First-principles data

According to PBEsol, monoclinic Sr2SnO2S2(010) surface in C2/m, no. 12 (9.5 Å thick film) has a surface energy γ of 0.8 J m-2.

According to HSE06, a (100)-cut slab of Au2Cu8Si (ca. 13 Å thick, in the ordered crystal's own setting, outermost Au sites occupied by Pt) (remark: doubtful) has a mean density of states in a window of roughly ±0.2 eV centred on EF of 0.186 states/eV per atom.

According to optB88-vdW, trigonal V8Ga2C3N3 in P-3m1, no. 164 has a mean density of states in a window of roughly ±0.4 eV centred on EF of 0.645 states/eV per atom.

According to LDA, monoclinic Al2TeSSe in Cc, no. 9 has a formation energy of -0.8 eV per atom.

At the PBEsol level, tetragonal La2Hf2O5Se2(101) surface in I4/mmm, no. 139 (4.0 Å thick film) shows a theoretical energy band gap of 2.5 eV.

At the r2SCAN level, NiGaO3 in R-3 shows a θD^el of 621.2 K.

At the r2SCAN level, Be substituting for Mg (site 1 of 2) in Mg2MoInO6 in R3 (1 in 8) shows a total magnetization of the cell of 4 μ_B and a largest atomic spin magnetic moment of 0.606 μ_B.

At the PBEsol level, monoclinic calcium fluorotitanate(100) surface in C2/m, no. 12 (4.1 Å thick film) shows an ionisation energy of 9.0 eV.

According to rSCAN, the (110) surface of KHS in Pmc21 (4.1 Å film) has an ionisation energy of 4.5 eV.

According to PET-MAD-S 1.6+D3(BJ) (machine-learned potential), trigonal RbScGeBr6 in P312, no. 149 (remark: without LO-TO splitting) has a highest-frequency Γ mode without LO–TO splitting of 255 1/cm.

At the r2SCAN level, monoclinic Ba2Cu4Zn5(001) surface in C2/m, no. 12 (18.7 Å thick film) shows a WF of 3.1 eV.

At the r2SCAN+rVV10 level, LaRhNiP2 in P4/nmm shows a volume per atom of 16 A^3/atom.

According to PBEsol, the Ge_Al defect in hexagonal Hf3AlN2 in P63/mmc, no. 194 (1 in every 8 substituted) has a mean density of states in a window of roughly ±0.4 eV centred on EF of 0.340 states/eV per atom.

According to HSE06, monoclinic Fe5BrO8 in Pm, no. 6 (short dopant–dopant distance) has a mean density of states in a window of roughly ±0.4 eV centred on EF of 0.080 states/eV per atom, a spin polarization near the Fermi level of -100 %, a total magnetization of the cell of 46 μ_B and a largest atomic spin magnetic moment of 4.139 μ_B.

According to PBEsol, the (11-20) surface of Sr2IrZn in R3m (15.1 Å film) has a surface energy γ of 0.8 J m-2.

At the PBEsol+SOC level, the Nb_Al defect in zinc aluminate spinel (1 in every 8 substituted) shows a total magnetization of the cell of 1.996 μ_B, a largest atomic spin magnetic moment of 1.386 μ_B and a max. abs. orbital moment on a single atom of 0.109 μ_B.

According to r2SCAN+rVV10, trigonal NiCu2(0001) surface in P-3m1, no. 164 (18.4 Å thick film) has a mean density of states in a window of roughly ±0.2 eV centred on EF of 0.568 states/eV per atom.

According to HSEsol, monoclinic PbCdOCl2(010) surface in P21/c, no. 14 (12.0 Å thick film) has a theoretical minimum direct band gap of 4.486 eV.

According to HSE06, the Na_Ni defect (14-fold site) in rhombohedral Ti3Ni4 in R-3, no. 148 (1 in every 16 substituted) (remark: doubtful: it includes the strain energy of another functional's geometry) has a ΔE_sub of 2.9 eV.

At the PBEsol level, the (11-20) surface of BaCo2F6 in P-31m (5.3 Å film) shows a net magnetization of 0.7 μ_B/atom.

At the rMS-RPBEl level, the S_O defect (4-fold site) in pyrochlore manganese pyroantimonate (1 in every 28 substituted) (remark: not the ground state) shows a total magnetization of the cell of 39.97 μ_B and a largest atomic spin magnetic moment of 4.614 μ_B.

At the r2SCAN level, the Sn_Al defect (site 1 of 2) in tetragonal GaAl3As4 in I-42m, no. 121 (1 in every 15 substituted) shows a lattice parameter a of 5.695 Å, a c of 11.40 Å, an average bond length at the dopant site (4 nearest neighbors) of 2.611 Å and a volume change per atom of 1.193 %.

At the PBEsol level, Li2NbO3 in C2/m shows a compression modulus of 113 GPa.

According to PBEsol, the V_Ca⁰ defect (site 2 of 3) in tetragonal Ca5Pd4Au in P4/mmm, no. 123 (40-atom simulation cell) has a mean density of states in a window of roughly ±0.4 eV centred on EF of 0.378 states/eV per atom.